r²SCAN predicts that silver zinc pyrophosphate (P4₂/mnm, no. 136) has a ρ_calc of 4.81 g/cc.
r²SCAN+U+rVV10 predicts that TiGe2F8 (C2/m) (remark: elastically unstable) has a ρ_calc of 3.67 g/cc.
r²SCAN predicts that Sr₂LaAu (P4mm, no. 99) has a ρ_calc of 5.41 g/cc.
r²SCAN predicts that dicobalt boride (Fddd, no. 70) has a ρ_calc of 8.28 g/cc. When Co2B (tetragonal, I4/mcm) is measured, the density is 8.05 g/cm³.
r²SCAN predicts that strontium gallium tantalate (I4/m, no. 87) has a ρ_calc of 7.07 g/cc.
r²SCAN predicts that Ti₂NiRhSb₂ (R3m, no. 160) has a ρ_calc of 7.63 g/cc.
r²SCAN+U gives Sr₄Ni₃O₉ (P321, no. 150) a ρ_calc of 5.55 g/cc.
r²SCAN+U gives YFeF6 (Fm-3m) a ρ_calc of 3.10 g/cc.
r²SCAN gives Sr19Ca (P4/mmm) a ρ_calc of 2.51 g/cc.
r²SCAN predicts that YTa3N6 (P21/m) has a ρ_calc of 10.5 g/cc.
r²SCAN predicts that Ba₃AgBi₂O₉ (P-3m1, no. 164) has a ρ_calc of 7.73 g/cc.
r²SCAN+U predicts that CuCo₅O₈ (R-3m, no. 166) has a ρ_calc of 6.02 g/cc.
r²SCAN+U gives NiAlF5 (Immm) a ρ_calc of 3.78 g/cc.
r²SCAN gives Ca₈Mg₂In (Imm2, no. 44) a ρ_calc of 2.03 g/cc.
r²SCAN+U gives vanadium dioxide(R) a ρ_calc of 4.64 g/cc. As measured, VO2 (P42/mnm) has a density of 4.65 g/cm³ (tetragonal, theoretical density).
r²SCAN predicts that Sr₂IrZn₇ (P-4m2, no. 115) has a ρ_calc of 7.04 g/cc.
r²SCAN gives Ca3RuIn3Sn2 (P-62m) a ρ_calc of 5.88 g/cc.
r²SCAN predicts that SrLa₃VO₈ (Cmcm, no. 63) has a ρ_calc of 5.38 g/cc.
r²SCAN gives La₂Ni₄CuSb₃ (P-4m2, no. 115) a ρ_calc of 8.17 g/cc.
r²SCAN+U predicts that sodium tetrafluoroferrate (P2₁/c, no. 14) (remark: elastically unstable) has a ρ_calc of 3.35 g/cc. In experiments on it, the density is 3.28 g/cm³ (NaNbO2F2 type, single crystal, measured density).
r²SCAN gives AgCrTiSe₄ (Ima2, no. 46) a ρ_calc of 5.55 g/cc.
r²SCAN predicts that BaLaBiCuO₅ (P4mm, no. 99) has a ρ_calc of 7.17 g/cc.
r²SCAN gives La2MgRh3Sb4 (P-4m2) a ρ_calc of 8.03 g/cc.
r²SCAN gives iron digermanide (P4/mmm, no. 123) a ρ_calc of 7.28 g/cc. Experiment gives FeGe2 (tetragonal, I4/mcm) a density of 7.7 g/cm³.